Computed values

crystal & symmetry & system & method & remark & calculated band gap Eg [eV] & experiment \\
\hline
MnFe2Co2 & Fmm2 & +2.25% [010]/[001] shear strain & GGA-PBEsol & - & 0.00 & - \\
CaPbSn2Te4 & Imma & 62% unlike-species pairs, Imma ordering & HSE06 & - & 0.55 & - \\
HgCdSeTe & R3m & - & WC & - & 0.00 & - \\
HfSn2TiS8 & C2/m & +1.2% equibiaxial strain in (001) & HSE06 & - & 0.92 & - \\
MgGa2SnN4 & Fmm2 & - & MS1 & - & 1.44 & - \\
Y4SiO8 & C2/m & - & HSE06@PBE & - & 5.15 & - \\
InGaPAs & Cm & - & GGA-PBEsol & doubtful: the gap is so narrow that the bands may be crossed or inverted & 0.14 & - \\
AgPS & Pnma & - & HSE06 & - & 0.91 & - \\
ScAgLiAl & F-43m & - & r²SCAN & - & 0.00 & - \\
Y2Co5As2 & P4/mmm & - & HSEsol & - & 0.00 & - \\
PtS & P42/mmc & +1.5% biaxial strain in the (001) plane, other dimensions held & HSE06@PBE & - & 1.50 & unstrained PtS (P42/mmc): optical gap = 0.8 eV (300 K, direct) \\
Fe2Pd6CuAg & Cm & - & WC & - & 0.00 & - \\